First-principles data

The C_{N} defect (site 5 of 8) in monoclinic ordered Ge0.5Si2.5N4 (No. 6) (6.25% C-doped) was studied in r2SCAN, where its lattice parameter a equals 7.696 angstrom, its cell parameter along the b axis equals 2.952 angstrom, its c-axis lattice parameter equals 7.728 angstrom, its ⟨dNN⟩ (dopant site, 3-fold coordination) equals 1.806 angstrom and its volume change per atom equals 1.330 %.

Within PBE, trigonal Hf6NiSb2 (No. 157) is found to have a DOS near EF (about ±0.4 eV) of 0.636 states/eV per atom.

Within PBE, a (010)-oriented orthorhombic NbSi4Ti surface (No. 38) (film thickness 3.5 Å) is found to have an electron work function of 4.82 eV.

Within HSE06@PBE, SnGe2SiO8 (Imm2) is found to have a theoretical width of the largest electronic gap close to EF of 3.733 eV and a theoretical highest occupied to lowest unoccupied eigenvalue gap of 3.733 eV.

a (010)-oriented monoclinic Al2InO6Sc surface (No. 14) (film thickness 10.3 Å) was studied in PBE0, where its theoretical minimum direct energy gap equals 3.968 eV.

A film with its surfaces parallel to the (001) planes of Au (thickness ~12 Å, In replacing the outermost Au atoms) was studied in PBE, where its electron work function equals 4.30 eV.

Within HSE06@PBE, monoclinic Cd3O6Te is found to have a theoretical width of the largest electronic gap close to EF of 2.220 eV and a theoretical highest occupied to lowest unoccupied eigenvalue gap of 2.220 eV.

Within PBE, a 2D slab of CrPt3Se8 (remark: not the ground state; doubtful: the cell and its end members may not have kept one structure) is found to have an E_mix (reference: CrSe2 and PtSe2 sheets of the same type) of 48.04 meV per atom.

Within PBE, a (001)-oriented C49 Si2Zr surface (film thickness 7.4 Å) is found to have an electron work function of 4.29 eV. In the lab, Si2Zr (Cmcm) shows a work function of 3.9 eV.

Within r2SCAN, tetragonal Ge2N4Si (No. 122) (remark: doubtful: it includes the strain energy of another functional's geometry) is found to have a ΔH_mix relative to Si3N4 (I-43d) and Ge3N4 (I-43d) of -4.108 meV per atom.

rhombohedral GaInO3 (No. 161) was studied in HSE06@PBE, where its theoretical width of the largest electronic gap close to EF equals 3.298 eV and its theoretical highest occupied to lowest unoccupied eigenvalue gap equals 3.298 eV. In the lab, GaInO3 (β-Ga2O3 type, C2/m) shows a band gap of 3.3 eV (approximate).

Within PBEsol, a (100) film of Lu2Pd2In (about 8 Å thick (on the ordered crystal's own axes), with La for the outermost Lu) is found to have a ⟨dNN⟩ of 2.817 angstrom, a thickness d from the bottommost to the topmost atom of 6.599 angstrom and a substituent–host NN distance in the slab of 2.901 angstrom.